crystal & space group & theory & calculated direct band gap [eV] \\
\hline
monoclinic CsAuTe$_{2}$Se & C2/c & HSE06 hybrid DFT & 1.431 \\